We ran vdW-DF-cx on VCo2Si (space group Fm-3m) and found that its net spin moment is 0.63 μB/atom.
We ran DFT (PBEsol) on monoclinic MoW₃Si₈ (space group #12) (under an applied pressure of 4 GPa) and found that its electronic density of states near the Fermi level (within about 0.4 eV) is 0.121 states/eV per atom.